Calculated properties

compound	system	method	remark	valence band offset (boron phosphide's edge minus the polar layer's) [eV]	valence band edge of boron phosphide relative to the vacuum below the polar layer [eV]	conduction band offset (boron phosphide's edge minus the polar layer's) [eV]	conduction band edge of boron phosphide relative to the vacuum below the polar layer [eV]
monolayer boron phosphide on a polar monolayer of CuInP2Se6	2×2 on 1×1 cells, the polar layer strained to fit, the polar layer's dipole away from boron phosphide, which lies on its side without the Cu	rev-vdW-DF2	not checked against measurements	0.398	-5.132	0.456	-4.201